{"formula": "F6 Na1 Re1", "sg": "#225", "xc": "DFT (PBEsol)", "remark": "without LO-TO splitting", "top optical phonon [cm⁻¹]": 688}
{"formula": "Ta3VC4", "sg": "Pm-3m", "xc": "PET-MAD-S 1.6 (machine-learned potential)", "remark": "without LO-TO splitting", "top optical phonon [cm⁻¹]": 589}
{"formula": "α-aluminum hydride", "case": "pressure: 20 GPa", "xc": "DFT (PBEsol)", "remark": "without LO-TO splitting", "top optical phonon [cm⁻¹]": 2061}
{"formula": "SrAuS2", "sg": "C2/m", "xc": "MACE-MPA-0 (machine-learned potential)", "remark": "without LO-TO splitting", "top optical phonon [cm⁻¹]": 314}
{"formula": "ZrGaAl2", "sg": "P4/mmm", "xc": "vdW-DF2", "remark": "without LO-TO splitting", "top optical phonon [cm⁻¹]": 272}
{"formula": "C2 Hf3 Sc1 Se2", "sg": "#156", "xc": "MACE-MPA-0 (machine-learned potential)", "remark": "without LO-TO splitting", "top optical phonon [cm⁻¹]": 436}
{"formula": "C6H16ClN", "sg": "#159", "case": "pressure: 2 GPa", "xc": "r2SCAN+D3(BJ)", "remark": "without LO-TO splitting", "top optical phonon [cm⁻¹]": 3162}
{"formula": "Fe1 Pd14 Pt1", "sg": "#38", "xc": "EAM (force field)", "remark": "without LO-TO splitting", "top optical phonon [cm⁻¹]": 223}